DFT results

With DD-RSH-CAM, we obtain for interstitial Cu in rutile GeO2 in P42/mnm a distance from the Cu atom to its nearest neighbour, O (charge +3) of 1.80 Å, a distance from the Cu atom to its nearest neighbour, O (charge +2) of 1.81 Å and a distance from the Cu atom to its nearest neighbour, O (charge +1) of 1.93 Å.
Calculations on interstitial Cu in HfSiO4 in I41/amd with DD-RSH-CAM (remark: this charge state isn't settled) yield a distance from the Cu atom to its nearest neighbour, O (charge -3) of 1.97 Å and a distance from the Cu atom to its nearest neighbour, O (charge -5) of 1.93 Å.
With HSE06, we obtain for Cu on the La site (CuLa) in hexagonal lanthanum oxide in P-3m1, #164 a distance from the Cu atom to its nearest neighbour, O (charge +1) of 1.93 Å, a displacement of the Cu atom from the lattice site (charge +1) of 0.93 Å, a distance from the Cu atom to its nearest neighbour, O (charge 0) of 1.83 Å, a displacement of the Cu atom from the lattice site (charge 0) of 1.07 Å, a distance from the Cu atom to its nearest neighbour, O (charge -1) of 1.92 Å and a displacement of the Cu atom from the lattice site (charge -1) of 1.03 Å.